Simulation summary

Q: What does HSE06 (partly with r2SCAN force constants) + T-matrix and Boltzmann transport give for Ir replacing Si in zinc-blende GeSi (ordered model, charge +1, no free-carrier scattering, 1e20 defects/cm³) (remark: the same calculation in r2SCAN missed its lab check on dopants that give free carriers; from a small supercell, whose images affect the defect strongly; the real, disordered material conducts heat much less well)?
A: The lattice thermal conductivity at 300 K (free paths limited by boundaries to 20 nm) is 7.99 W/(m K), the lattice thermal conductivity at 300 K (free paths limited by boundaries to 100 nm) is 15.8 W/(m K) and the lattice thermal conductivity at 300 K (free paths limited by boundaries to 1000 nm) is 24.9 W/(m K).

Task: estimate the G0W0@ωB97X-D3(BJ)//ωB97X-D3(BJ) result for gaseous Pd(OAc) (name: (acetato)palladium) (remark: not checked against measurements).
Answer: binding energy of occupied level 19 (counted from the highest, with levels of like energy grouped) 23.8 eV, binding energy of occupied level 20 (counted from the highest, with levels of like energy grouped) 29.6 eV and binding energy of occupied level 21 (counted from the highest, with levels of like energy grouped) 32.6 eV

Q: What does HSE06 on r2SCAN geometries give for Be_In at the P-core Lomer edge dislocation in indium phosphide [No. 216] (Burgers vector 1/2⟨110⟩, line along ⟨110⟩, glide plane (001), core structure: 5/7 ring, one defect per 16.7 Å of line) (remark: the same calculation in r2SCAN missed its lab check in Si; includes the potential of a charged line, which depends on the cell; the crystal between the cell's cores is strongly sheared)?
A: The binding energy to the dislocation (positive if they attract, charge -1) is 0.94 eV.

Q: What does HSE06+rVV10 on r2SCAN+rVV10 geometries give for h-BN monolayer, free-standing, with a 21.8° tilt grain boundary of 5- and 7-membered rings with like-atom N-N bonds, and one Sr atom (remark: the same calculation in r2SCAN+rVV10 missed its lab check)?
A: The binding energy (at its deepest site, against the free atom, positive if bound) is 1.54 eV, the energy relative to the free atom (at the transition state for passing through) is 3.87 eV, the energy relative to an adatom on the pristine sheet (at its deepest site) is -1.31 eV and the energy relative to an adatom on the pristine sheet (at the transition state for passing through) is 4.10 eV.

Q: What does DFT (r2SCAN) give for H interstitial migration in cubic scandium oxide [No. 206] (path: the lowest for long-range travel, charge -1) (remark: a rival form or path lies close; not checked against measurements)?
A: The lowest principal value of the saddle's elastic dipole less the ground state's orientation average (positive if it expands the crystal) is -2.3 eV, the middle principal value of the saddle's elastic dipole less the ground state's orientation average (positive if it expands the crystal) is -0.6 eV and the highest principal value of the saddle's elastic dipole less the ground state's orientation average (positive if it expands the crystal) is 7.6 eV.

Q: What does RPBE//r2SCAN+rVV10 give for O/Au(111) with 4.6 O atoms nm⁻² adsorbed on the originally clean surface (0.87 nm² cell) (remark: a rebuilt layer, which a real surface needn't reach; r2SCAN+rVV10 missed its lab check on level shifts)?
A: The work function is 5.51 eV and the change in work function from the unmodified surface is 0.52 eV.

Task: estimate the DFT (r2SCAN) result for an O atom (bonded to 3 In; 3.21 Å from the defect) at an O vacancy (charge 0; the missing O was bonded to 3 In and 1 Zn; nearest metals In at 2.0 Å, In at 2.2 Å, In at 2.5 Å, Zn at 3.3 Å and In at 3.5 Å) in amorphous In-Zn-O with In:Zn = 5:1 (remark: not checked against measurements; a learned potential made the glass; it may ionize in a larger cell; with the core hole its sign may differ).
Answer: initial-state O 1s binding-energy shift (relative to its element's mean in the defect-free film) 0.31 eV and initial-state O 1s binding-energy shift (relative to the same atom without the defect) 0.03 eV

Q: What does LAK on r2SCAN geometries give for an In atom (neighbours O at 2.04, 2.07, 2.13, 2.23, 2.33 and 2.59 Å; nearest metal Ga at 3.15 Å; 2.71 Å from the defect) at interstitial H (charge +1; as a hydroxyl; nearest metals Ga at 2.5 Å, Ga at 2.7 Å, Ga at 2.7 Å, In at 2.7 Å and Ga at 3.3 Å) in amorphous In-Ga-O with In:Ga = 1:2 (remark: such values missed their lab check, which had only other elements; a learned potential made the glass; the sign means little, as η is near 1)?
A: The quadrupole coupling C_Q of ¹¹⁵In is 379 MHz and the field-gradient asymmetry η is 0.95.

Q: What does LAK on r2SCAN geometries give for a Ga atom (with a share of the trapped electrons; neighbours O at 1.90, 1.91, 1.97 and 2.34 Å; nearest metal Ga at 2.65 Å; 1.53 Å from the defect) at an O vacancy (charge 0; the missing O was bonded to 3 Ga; nearest metals Ga at 1.5 Å, Ga at 1.6 Å, Ga at 2.2 Å, Ga at 3.1 Å and Zn at 3.5 Å) in amorphous Ga-Zn-O with Ga:Zn = 5:1 (remark: such values missed their lab check; a learned potential made the glass)?
A: The quadrupole coupling C_Q of ⁷¹Ga is 20.2 MHz and the field-gradient asymmetry η is 0.51.

Task: estimate the DFT (r2SCAN) result for a W vacancy in tungsten disilicide [No. 139] (remark: this method missed its lab check on diffusion in compounds; uses lower magnetic states in which it wasn't relaxed; may not be converged with the cell's size).
Answer: activation energy of diffusion, formation plus migration (in the basal plane, stoichiometric crystal at 300 °C) 8.34 eV and activation energy of diffusion, formation plus migration (along c, stoichiometric crystal at 300 °C) 9.94 eV

Q: What does optB88-vdW on rev-vdW-DF2 geometries give for an ordered monolayer of the alcohol C10H5F17O (R-OH → RO* + ½ H2, R = 1H,1H,2H,2H-perfluorodecyl) on clean Rh(111) (3.22 molecules per nm², 2 per cell) (remark: not checked against measurements)?
A: The reaction energy per molecule (from the uncoated surface and the gas, negative if favourable) is -1.45 eV.

Task: estimate the DFT (r2SCAN) result for near-interface H interstitial in HfO<sub>2</sub>/Ge(001) (0.5 Å into the Ge from interface 2, the lower (001) face of Ge against HfO2, bonded to 1 O at charge +1, bonded to 1 O at charge -1, Fermi level at the VBM of Ge, against H2 molecules) (remark: one site in one model; the H stays a proton, with its electrons on the stack's own atoms; its depth differs with its charge; not checked against measurements).
Answer: formation energy (charge -1) -0.04 eV

Q: What does hybrid DFT (HSE06) give for As substitutional at the Se site of freestanding single-layer GaSe (remark: such values missed their lab check)?
A: The transition level above valence band (0/-1) is 1.13 eV, the transition level below conduction band (0/-1) is 1.72 eV and the transition level relative to the vacuum level (0/-1) is -5.18 eV.

Q: What does HSE06 on r2SCAN geometries give for an H atom (neighbours Ga at 1.63 Å (which has 4 O), Zn at 1.74 Å (3 O); nearest O at 2.62 and 2.67 Å) at an O vacancy holding one H (charge 0; as H on metal; the missing O was bonded to 2 Ga and 1 Zn; nearest metals Ga at 1.6 Å, Zn at 1.8 Å, Ga at 3.0 Å, Zn at 3.3 Å and Ga at 3.4 Å) in amorphous Ga-Zn-O with Ga:Zn = 2:1 (remark: not checked against measurements; a learned potential made the glass; this form is never the stable one in HSE06)?
A: The isotropic ¹H hyperfine coupling is 1.4 MHz, the principal ¹H hyperfine value (smallest in size) is -0.1 MHz, the principal ¹H hyperfine value (middle in size) is 0.5 MHz and the principal ¹H hyperfine value (largest in size) is 3.8 MHz.

Task: estimate the ωB97M-V/SMD//B3LYP-D4 result for the aqueous cleavage of the Ga-N bond of Ga(OH)2(H2O)-NHGa(OH)2(H2O) (a cluster model of GaN) by H2SO4 (3 further explicit waters, etchant at 1 mol/L, its parts already together, a path on which the metal first binds the new group) (remark: this method missed its lab check; includes the metal's uptake of water; the metal may hold too few waters; forms with a further bridge, which can be much lower, were left out).
Answer: Gibbs energy of the reactant complex relative to the separated reactants (25 °C) -57.4 kJ/mol, Gibbs energy of the first transition state relative to the separated reactants (Ga-O forms, 25 °C) -42.6 kJ/mol, Gibbs energy of the intermediate relative to the separated reactants (with the bond whole and a new group other than water on the metal, 25 °C) -82.7 kJ/mol and Gibbs energy of the product complex relative to the separated reactants (25 °C) -92.8 kJ/mol

Q: What does LAK on r2SCAN geometries give for an O atom (bonded to 1 In and 2 Zn; 3.75 Å from the defect) at an O vacancy (charge 0; the missing O was bonded to 4 Zn; nearest metals Zn at 1.7 Å, Zn at 1.7 Å, Zn at 1.8 Å, Zn at 2.4 Å and Zn at 3.2 Å) in amorphous In-Zn oxide (In:Zn = 1:5) (remark: such values missed their lab check; a learned potential made the glass)?
A: The quadrupole coupling C_Q of ¹⁷O is -3.63 MHz.

Task: estimate the r2SCAN+rVV10 result for Bi-substituted CaTiO<sub>3</sub> perovskite (2 Bi replacing Ca, 1 Ca vacancy, 8-f.u. cell) (lowest arrangement found, stress-free, space group Pm) (remark: not checked against measurements).
Answer: largest displacement of O from its ideal site 0.48 Å

Task: estimate the r2SCAN ΔSCF on HSE06 geometries result for an added N atom (bonded to 1 Ga at 1.87 Å and 2 Hf at 1.98 to 2.06 Å; 0.8 Å into the amorphous HfO2 from the interface) at an O vacancy with 2 N in place of 2 O beside it (charge 0; 0.2 Å into the amorphous InGa3Zn2O8 from the interface) in a stack of amorphous HfO2 on amorphous InGa3Zn2O8 (remark: atoms' shifts narrowly missed their lab check; one small model of the interface; includes a wider rearrangement of the stack; atoms move off their sites).
Answer: core-level N 1s binding energy (on a scale that puts the mean O 1s line of the amorphous HfO2 at 531 eV, calibrated to one measured line of each element) 396.51 eV

Q: What does ωB97M-V/SMD//B3LYP-D4 give for the breaking of the Cd-Te bond in a cluster model of CdTe, Cd(OH)(H<sub>2</sub>O)<sub>2</sub>-TeH, on reaction with OH⁻ in the aqueous phase (3 further explicit waters, etchant at 1 mol/L, hydrolysis) (remark: this method missed its lab check; the change with temperature is unreliable; the metal has fewer neighbors than in many solids, so may react far more easily than its film; the metal may hold too few waters; ωB97M-V's barriers on metals are below measured ones)?
A: The Gibbs energy barrier at 80 °C (largest rise from the reactants or any minimum reached first) is 55.2 kJ/mol and the log10 of the Eyring rate per bond in s⁻¹ (80 °C, 1 mol/L of etchant) is 4.7.

Task: estimate the DD-RSH-CAM result for Sn replacing Ta in B-tantalum pentoxide (remark: a further charge may be stable; this method missed its lab check).
Answer: highest stable charge 0.00 e and lowest stable charge -1 e

Task: estimate the r2SCAN+rVV10 result for magnesium-doped tetragonal Hf<sub>0.75</sub>Zr<sub>0.25</sub>O<sub>2</sub> (space group P42/nmc) with Mg on 3.12% of its cation sites and compensating vacancies on 1.56% of its O sites (stress-free, one quasi-random Hf23Zr8MgO63 cell) (remark: this method missed its lab check; functionals disagree widely).
Answer: mean static permittivity (at fixed strain) 64.9, lowest principal static permittivity (at fixed strain) 18.5, middle principal static permittivity (at fixed strain) 83.7 and highest principal static permittivity (at fixed strain) 92.6

Task: estimate the PBEsol on HSE06 geometries result for the C-Hf pair (C<sub>O</sub>–Hf<sub>Zr</sub>) in monoclinic zirconia [No. 14] (charge +3, spin 1/2, on the O site with 3 Zr at a mean 2.09 Å, about C1 symmetry, nucleus: Zr with 6 O at 2.06 to 2.21 Å and 1 C at 2.33 Å, 2.33 Å from the atom with the most spin) (remark: the isotropic part is numerically unsure by about 3 MHz; the isotropic part lacks core polarization).
Answer: isotropic ⁹¹Zr hyperfine coupling a 4.87 MHz

Q: What does r2SCAN+rVV10 give for regular Si–O bond, near-interface, SiO<sub>2</sub> on Si<sub>0.75</sub>Ge<sub>0.25</sub>(001), strained to Si (0.8 Å into the amorphous SiO2 from interface 1, total charge 0, reaction: Si-O + NH3 → Si-NH2 + H-O) (remark: one path at one site in one model; may include a change elsewhere in the stack; not checked against measurements)?
A: The energy of the initial state relative to the neutral site alone and NH3 in the gas is 0.09 eV, the energy of the transition state relative to the neutral site alone and NH3 in the gas is 2.41 eV and the energy of the final state relative to the neutral site alone and NH3 in the gas is 2.02 eV.

Q: What does r2SCAN+rVV10 give for an O dangling bond (backed by two Hf) with Cl in place of the O near the interface of amorphous HfO2 on monolayer MoS2 (1.2 Å into the amorphous HfO2 from interface 2) (remark: one site in one model; not checked against measurements)?
A: The passivation reaction energy (negative if exothermic) exchanging atoms with Cl2 molecules and O2 molecules (Fermi level at mid-gap of monolayer MoS2) is 0.09 eV.

Q: What does hybrid DFT (HSE06) give for interstitial C near the interface of nitrided SiO2 on the polar faces of 4H-SiC (0.6 Å into the amorphous SiO2 from interface 2, the C face, (000-1), of 4H-SiC against nitrided SiO2, bonded to 2 C at charge +2, bonded to 1 C + 3 Si at charge -2, Fermi level at the VBM of 4H-SiC, against graphite) (remark: one site in one model; includes a wider rearrangement of the stack; its depth differs with its charge; not checked against measurements)?
A: The formation energy (charge +2) is 1.05 eV and the formation energy (charge -1) is 4.94 eV.

Task: estimate the r2SCAN+rVV10 result for C replacing S in B1 lead sulfide.
Answer: distance from the C atom to its nearest neighbour, S (charge +2) 1.67 Å and displacement of the C atom from the lattice site (charge +2) 2.04 Å

Task: estimate the r2SCAN with HSE06 band edges result for Cd replacing Ga in luzonite Ga<sub>3</sub>AlAs<sub>4</sub> [No. 215] (an ordered alloy, with the pure elements as reservoirs) (remark: not checked against measurements).
Answer: formation energy with Fermi level in mid gap 0.81 eV and most stable charge with Fermi level in mid gap -1 e

Q: What does DFT (r2SCAN) give for the Zn-H pair (Zn<sub>Ga</sub>–H<sub>i</sub>) in CuAu-I ordered InGaAs<sub>2</sub> (In and Ga in alternate (001) planes (the real alloy is mostly random), charge 0, Cs symmetry, local vibrational mode: the highest of 3, mainly a stretch of As-H)?
A: The harmonic wavenumber is 2104 cm-1, the harmonic wavenumber (64-site cell, one k-point) is 2106 cm-1 and the harmonic wavenumber (D in place of the defect's H) is 1497 cm-1.

Task: estimate the RPBE//rev-vdW-DF2 result for the reaction Si2H6* → 2 SiH3* on Si-terminated tetragonal MoSi2(112) precovered with 3.6 (Cp) per nm² (1.65 nm² cell) (remark: the barrier may be too high, as the path starts above the reactants' lowest state; the layer rearranges into a higher form than its reference, and a lower one may exist; the search may have missed a lower arrangement of the layer; the reactant is unbound in this method, so this means little).
Answer: activation barrier from the adsorbed reactant 2.52 eV

Task: estimate the DFT (r2SCAN) result for an O atom (bonded to 2 In and 1 Zn; to 2 In and 2 Ga without the defect; 3.24 Å from the defect) at an O vacancy holding one H (charge -1; as H on metal; the missing O was bonded to 1 In and 2 Ga; nearest metals Ga at 1.7 Å, Ga at 1.8 Å, In at 2.4 Å, Zn at 2.8 Å and Zn at 3.2 Å) in amorphous InGaZnO4 (remark: not checked against measurements; a learned potential made the glass; metals trap two of the electrons, and in HSE06 such forms are almost never as stable as charge +1; without the cell's charged background, about 0.2 eV higher per unit of positive charge; with the core hole its sign may differ).
Answer: initial-state O 1s binding-energy shift (relative to its element's mean in the defect-free film) -0.40 eV and initial-state O 1s binding-energy shift (relative to the same atom without the defect) -0.38 eV

Task: estimate the r2SCAN+rVV10 with HSE06 band edges result for Cu replacing Mo in 2H-molybdenum diselenide (with the pure elements as reservoirs) (remark: not checked against measurements).
Answer: formation energy with Fermi level in mid gap 4.83 eV and most stable charge with Fermi level in mid gap -1 e

Q: What does harmonic transition-state theory on optB88-vdW//rev-vdW-DF2 give for Cl elimination from adsorbed SiCl<sub>4</sub> to adsorbed SiCl<sub>3</sub> on Si-terminated PtSi(011) (lattice axes b < a < c) carrying 10.1 Pt/nm² (1.58 nm² cell) (remark: the same calculation in rev-vdW-DF2 missed its lab check on clean surfaces' barriers)?
A: The log10 of the forward rate constant in s⁻¹ (200 °C) is 9.3, the log10 of the forward rate constant in s⁻¹ (300 °C) is 9.8, the log10 of the forward rate constant in s⁻¹ (400 °C) is 10.1 and the log10 of the reaction probability per collision from the gas (300 °C) is -0.3.